DFT results

When CsTc3Se4Br2 (space group P21/c, #14) is calculated with r2SCAN+rVV10, the field gradient Vzz (Cs) is -5.20 ×10²¹ V/m², the field gradient's asymmetry (Cs) is 0.84, the quadrupole coupling size (Cs) is 0.431 MHz and the highest NQR line (Cs) is 0.085 MHz. When PdPt8In2 (space group Immm, #71) is calculated with DFT (r2SCAN), the formation energy is -0.27 eV/atom. We ran DFT (r2SCAN) on Mg2AuZn3 (space group Fmmm, #69) and found that its reflectance (450 nm) is 75 %, its reflectance (550 nm) is 66 %, its reflectance (633 nm) is 66 % and its reflectance (650 nm) is 67 %. When Nb2AsP (space group Imm2) is calculated with DFT (r2SCAN), the reflectance (450 nm) is 46 %, the reflectance (550 nm) is 49 %, the reflectance (633 nm) is 51 % and the reflectance (650 nm) is 51 %. We ran DFT (r2SCAN) on CaAg2P2 (space group I4/mmm, #139) and found that its mean Bader basin volume (Ca) is 14.0 Å³, its mean Bader basin volume (Ag) is 18.8 Å³ and its mean Bader basin volume (P) is 21.9 Å³. We ran r2SCAN+rVV10 on HgSn2Bi2 (space group P4/mbm, #127) and found that its interband ε2 (3 eV) is 12 and its interband ε2 (5 eV) is 3.1. When Li2V(CO3)2 (space group P21/c) is calculated with r2SCAN+U, the nearest neighbours (C–O) is 1.27 Å, the nearest neighbours (Li–O) is 1.88 Å and the nearest neighbours (V–O) is 2.12 Å. When Pt4BiP (space group C2/m) is calculated with DFT (r2SCAN), the formation energy is -0.28 eV/atom.